gas-phase ion-pair formation e⁻ + HfCl3(OEt) → HfCl2(OEt)⁺ + Cl⁻ + e⁻
functional: PBE0-D3(BJ)//ωB97X-D3(BJ)
remark: not checked against measurements
thermochemical reaction threshold ΔE(0 K): 8.74 eV

zincblende aluminum arsenide (No. 216), O diffusing interstitially, path: the lowest for long-range travel, charge -2
functional: r²SCAN
remark: a rival form or path lies close; not checked against measurements
minimum eigenvalue of ΔP_ij = P_ij(saddle) − ⟨P_ij(ground state)⟩, averaged over orientations, P being the elastic dipole tensor (positive for expansion): -9.2 eV
intermediate principal value of the saddle-point elastic dipole tensor relative to the orientation-averaged ground state (positive = expansive): -7.0 eV
maximum eigenvalue of the elastic dipole difference P_saddle − ⟨P_gs⟩, with ⟨ ⟩ the average over orientations (positive = expansive): 10.5 eV

gas-phase reaction RuOF2 → RuOF + F
functional: a collision-limit estimate on ωB97M-V//PBE0-D3(BJ) with Lindemann falloff
remark: not checked against measurements; a ground state's spin is unsure
log10 of the upper limit to the rate constant in s⁻¹ at 300 °C in 100 Pa of N2: -23.3

amorphous In-Ga-Zn-O (In:Ga:Zn = 1:1:2), metal atom (of those within 4 Å) whose 1s level changes most at interstitial H (charge +1)
functional: HSE06 ΔSCF on r2SCAN geometries
remark: not checked against measurements; a learned potential made the glass; without the cell's charged background, about 0.2 eV higher per unit of positive charge
average Ga 2p binding energy shift for 7 sites occupied by Ga, with respect to the Ga average in the defect-free film: 0.15 eV
minimum Ga 2p core-level shift (CLS) across 7 Ga sites, referenced to the mean Ga binding energy in the defect-free film: -0.23 eV
Ga 2p core-level binding energy shift relative to the Ga average in the defect-free film (maximum over 7 sites where the atom is Ga): 0.26 eV